First-principles data

1. Cu2InGaTe4 in I-4: DD-r²SCANH with spin-orbit coupling lowest direct band-to-band transition energy minus band gap in DD-r2SCANH 0.00 eV
2. Y2Si2O7(110) with an AlAs(110) overlayer: r²SCAN+rVV10 interface separation energy 0.857 J/m², closest atomic contact across the interface 1.86 Å, interface dipole 1.28 eV
3. cubic CdSe(110) with a ZnSe2(110) overlayer, lattice match 3: r²SCAN+rVV10 interface separation energy 0.741 J/m², closest atomic contact across the interface 2.47 Å, interface dipole -0.174 eV
4. InGaP2(112) [zincblende (110)] grown on InSb(110): r²SCAN+rVV10 with HSE06 band edges valence band lineup (InGaP2 measured from InSb) -0.692 eV, conduction band lineup (InGaP2 measured from InSb) 1.00 eV
5. PtI4 in bilayer form: r²SCAN+rVV10 (remark: this method failed a lab check: normal stiffness) interlayer normal stiffness 39.0 GPa/nm
6. F-43m CdTe(111)A on R-3c Al2O3(0001), fit 3: r²SCAN+rVV10 interface separation energy 0.966 J/m², closest atomic contact across the interface 2.44 Å, interface dipole -0.307 eV
7. MgPSe3(0001) with a SrAg5(0001) overlayer: r²SCAN+rVV10 closest atomic contact across the interface 2.59 Å, interface dipole -0.636 eV
8. Pm-3m SrTiO3(100) on P-4m2 Si3Ge(110) [diamond structure (100)], fit 2: r²SCAN+rVV10 closest atomic contact across the interface 1.65 Å, interface dipole -0.807 eV
9. OsSi3 gate electrode on a-HfO2: r²SCAN (remark: a learned potential made the glass) work function of the separated electrode 4.70 eV, work of adhesion Wad for rigid separation 1.93 J/m²
10. Ba3As2O8(0001) contacted by Pt(111): r²SCAN+rVV10 with HSE06 band edges (remark: this method failed a lab check: a barrier's change between two metals on one substrate) Schottky barrier height for electrons 4.00 eV, Schottky barrier height for holes 2.27 eV
11. cubic CdS(110) contacted by NiS(02-21): r²SCAN+rVV10 with HSE06 band edges (remark: this method failed a lab check: a barrier's change between two metals on one substrate) Schottky barrier height for electrons 0.498 eV, Schottky barrier height for holes 1.61 eV
12. Nb4AlC3 MAX phase: r²SCAN cell volume per atom 13.0 Å3/atom
13. CrSi2-type niobium digermanide: r²SCAN shear modulus of elasticity 117 GPa, E 280 GPa
14. CaF2(110) grown on ZnO(11-20), lattice match 3: r²SCAN+rVV10 with HSE06 band edges valence band lineup (CaF2 measured from ZnO) -2.74 eV, conduction band lineup (CaF2 measured from ZnO) 4.23 eV
15. SrAgP(10-10) with a Mo2GaC(0001) overlayer: r²SCAN+rVV10 (remark: this method failed a lab check: work of separation) interface separation energy 2.76 J/m²
16. MgO(100) with a RuSi(100) overlayer: r²SCAN+rVV10 interface separation energy 0.866 J/m², closest atomic contact across the interface 1.87 Å, interface dipole 1.91 eV
17. Al5C3N(0001) grown on SrTiO3(100): r²SCAN+rVV10 with HSE06 band edges valence band lineup (Al5C3N measured from SrTiO3) 2.45 eV, conduction band lineup (Al5C3N measured from SrTiO3) 1.42 eV
18. R-3m GeSb2Te4(0001) on Fm-3m MgSe(100): r²SCAN+rVV10 interface separation energy 0.335 J/m², closest atomic contact across the interface 3.23 Å, interface dipole -0.0182 eV
19. Y2Mo3Si4 in P21/c, (30-2) surface: r²SCAN surface energy γ 1.96 J/m²
20. monoclinic Ga2O3(100) contacted by Mo(110): r²SCAN+rVV10 with HSE06 band edges (remark: this method failed a lab check: a barrier's change between two metals on one substrate) Schottky barrier height for electrons 0.149 eV, Schottky barrier height for holes 4.02 eV
21. Na2Se(111) grown on rhombohedral Al2O3(0001): r²SCAN+rVV10 with HSE06 band edges valence band lineup (Na2Se measured from Al2O3) 0.624 eV, conduction band lineup (Na2Se measured from Al2O3) -4.63 eV
22. AlAs0.75Sb0.25/GaAs0.6875Sb0.3125 on GaAs(001): HSE06 with spin–orbit coupling conduction band lineup (GaAs0.6875Sb0.3125 measured from AlAs0.75Sb0.25) 0.0725 eV, valence band lineup (AlAs0.75Sb0.25 measured from GaAs0.6875Sb0.3125) -0.569 eV, theoretical Eg(AlAs0.75Sb0.25) 1.41 eV, theoretical Eg(GaAs0.6875Sb0.3125) 0.909 eV
23. Tm2FeAl3 in P63/mmc: r²SCAN cell volume per atom 18.6 Å3/atom
24. CaTl on amorphous Al2O3: r²SCAN (remark: a learned potential made the glass) work function of the separated electrode 2.71 eV, work of adhesion Wad for rigid separation 2.19 J/m²